Calculations on a (110)-oriented surface of Al2CuRu [Fm-3m] (10.5 Å thick) with vdW-DF-C09 yield a density of electronic states g(E) within roughly 0.2 eV on either side of the Fermi level of 0.413 states/eV per atom.
With HSE06 hybrid DFT, we obtain for a (11-20)-oriented surface of GeSi3C [R-3m] (7.2 Å thick) a density of electronic states g(E) within roughly 0.2 eV on either side of the Fermi level of 0.158 states/eV per atom.